Computed values

a-SiO2 with a surface OH coverage of 4.1 per nm², reaction O-H* + HfCp(NMe2)3 → O-Hf(C5H5)(NMe2)2* + HNMe2 (HfCp(NMe2)3 = (cyclopentadienyl)tris(dimethylamido)hafnium) at a full inhibitor layer of bis(dimethylamino)dimethylsilane (bound by SiMe2(NMe2)2 + H* → SiC4H12N* + C2H7N; 2.1 per nm²), less one molecule per cell,, 1.45 nm² cell
functional: rev-vdW-DF2//r2SCAN+rVV10
remark: not checked against measurements; one patch of a glass that a learned potential made; the reference layer relaxed to a lower form; the slab has a lower form
ETS − E(separated reactants): -0.58 eV
barrier height measured from the adsorbed state: 0.22 eV
transition-state energy difference between the inhibited and uninhibited surfaces (inhibited − uninhibited, each at its best site): 0.88 eV
reaction energy from the separated reactants to the adsorbed products: -1.61 eV
reaction energy between isolated reactants and isolated products: -1.22 eV